V_O with H and F added, near the amorphous Al₂O₃/amorphous InGaZnO₄ interface (d_int = 2.0 Å (in a-Al₂O₃, from interface #1)) was studied in HISS (remark: one site in one model; a lower structure may be missing; not checked against measurements), where its binding energy (positive if bound) relative to a free H atom and a free F atom (charge +2 before and after) equals 8.18 eV, its binding energy (positive if bound) relative to a free H atom and a free F atom (Fermi level at the VBM of amorphous InGaZnO4) equals 8.18 eV, its binding energy (positive if bound) relative to a free H atom and a free F atom (Fermi level at mid-gap of amorphous InGaZnO4) equals 8.18 eV and its binding energy (positive if bound) relative to a free H atom and a free F atom (Fermi level at the CBM of amorphous InGaZnO4) equals 8.18 eV.